DFT results

1. Ba2TiSnO6 [P4/mmm], +5.4% shear strain between [001] and [110]: SevenNet-l3i5 (machine-learned potential) energy relative to the unstrained cell 12.84 meV/atom, shear stress 5.508 GPa
2. hexagonal Ag₃Sn [P6₃/mmc], (101̄0) plane strained biaxially by -1.6%: DFT-r2SCAN energy relative to the unstrained cell 3.332 meV/atom, mean in-plane stress, positive in tension -1.891 GPa
3. zircon scandium vanadate, (110)-plane biaxial strain: +3%, cell clamped out of plane: MACE-MPA-0 (machine-learned potential) energy relative to the unstrained cell 21.68 meV/atom, mean in-plane stress, positive in tension 8.827 GPa
4. hexagonal CaRh₃Ge₂ [P6/mmm], -1% [0001] uniaxial strain: DFT-r2SCAN energy relative to the unstrained cell 1.327 meV/atom, uniaxial stress, positive in tension -2.451 GPa
5. tetragonal InSc₄N₅ [I4/m], (001)-plane biaxial strain: +1.5%, cell clamped out of plane: PET-OMat-S (machine-learned potential) energy relative to the unstrained cell 6.912 meV/atom, mean in-plane stress, positive in tension 6.014 GPa
6. cubic MgBe₃Se₄ [P4̄3m], (001)-plane biaxial strain: +3%, cell clamped out of plane: PET-OMat-S (machine-learned potential) energy relative to the unstrained cell 15.10 meV/atom, mean in-plane stress, positive in tension 3.864 GPa
7. orthorhombic Pb₅Ge₂Sn₃ [Imm2], (010)-plane biaxial strain: +2%, cell clamped out of plane: PET-MAD-S 1.6 (machine-learned potential) energy relative to the unstrained cell 7.805 meV/atom, mean in-plane stress, positive in tension 1.668 GPa
8. trigonal Ba₃Ta₂CrO₉ [P3̄m1], -2% [0001] uniaxial strain: MACE-MPA-0 (machine-learned potential) energy relative to the unstrained cell 3.321 meV/atom, uniaxial stress, positive in tension -3.930 GPa
9. Hg3Zn5S6Se2 [P3m1], +0.8% biaxial strain in the (0001) plane: DFT-PBEsol energy relative to the unstrained cell 0.861 meV/atom, mean in-plane stress, positive in tension 0.843 GPa
10. Ir3Se2Te4 [C2/m], +0.75% uniaxial strain along [100]: PET-OMat-S (machine-learned potential) energy relative to the unstrained cell 0.537 meV/atom, uniaxial stress, positive in tension 0.903 GPa
11. Sc6AsP2Sb3 [C2/m], -1% biaxial strain in the (010) plane: SevenNet-l3i5 (machine-learned potential) energy relative to the unstrained cell 1.612 meV/atom, mean in-plane stress, positive in tension -1.167 GPa
12. orthorhombic dicobalt carbide (Co₂C) [Pnnm], -0.75% [100] uniaxial strain: DFT-PBEsol energy relative to the unstrained cell 0.337 meV/atom, uniaxial stress, positive in tension -1.633 GPa
13. rhombohedral Al₄As₃Sb [R3m], +1% [0001] uniaxial strain: GFN1-xTB (tight binding) energy relative to the unstrained cell 0.679 meV/atom, uniaxial stress, positive in tension 0.940 GPa
14. rutile ruthenium dioxide, under +1.5% shear between [110] and [001]: PET-OMAD-S (machine-learned potential) energy relative to the unstrained cell 0.729 meV/atom, shear stress 1.528 GPa
15. orthorhombic Sr₄PdAu₃ [Pmm2], +1.5% [001] uniaxial strain: DFT-PBEsol energy relative to the unstrained cell 0.921 meV/atom, uniaxial stress, positive in tension 0.738 GPa
16. orthorhombic Mg₂AgF₅ [Cmcm], (001)-plane biaxial strain: +2%, cell clamped out of plane: r2SCAN+D4 energy relative to the unstrained cell 5.425 meV/atom, mean in-plane stress, positive in tension 3.399 GPa
17. trigonal GaAl₃SbAs₃ [P3m1], (0001) plane strained biaxially by +1.2%: DFT-r2SCAN energy relative to the unstrained cell 3.335 meV/atom, mean in-plane stress, positive in tension 1.812 GPa
18. orthorhombic tantalum digermanide (TaGe₂) [Pnma], +1.5% strain along [100], no Poisson relaxation: PET-OMAD-S (machine-learned potential) energy relative to the unstrained cell 2.899 meV/atom, uniaxial stress, positive in tension 3.679 GPa
19. trigonal Hf₂Zr₃N₄ [P3̄m1], (0001) plane strained biaxially by +1.5%: DFT-PBEsol energy relative to the unstrained cell 7.145 meV/atom, mean in-plane stress, positive in tension 5.908 GPa
20. monoclinic RbKCu₄Cl₄I₂ [Pm], (100) plane strained biaxially by +4.5%: PET-OMat-S (machine-learned potential) energy relative to the unstrained cell 4.286 meV/atom, mean in-plane stress, positive in tension 0.407 GPa
21. cubic CuAg₇ [Fm3̄m], (100) plane strained biaxially by +1%: EAM (force field) energy relative to the unstrained cell 1.585 meV/atom, mean in-plane stress, positive in tension 1.535 GPa
22. antifluorite Mg2Ge [Fm-3m], +1% biaxial strain in the (111) plane: optB88-vdW energy relative to the unstrained cell 1.588 meV/atom, mean in-plane stress, positive in tension 1.153 GPa
23. tetragonal CdHg₃Te₄ [I4̄2m], (100) plane strained biaxially by +1%: Stillinger-Weber (force field) energy relative to the unstrained cell 1.071 meV/atom, mean in-plane stress, positive in tension 0.505 GPa
24. tetragonal V₃Cr₅ [P4/mmm], (110) plane strained biaxially by +2%: SevenNet-0 (machine-learned potential) energy relative to the unstrained cell 1.156 meV/atom, mean in-plane stress, positive in tension 0.642 GPa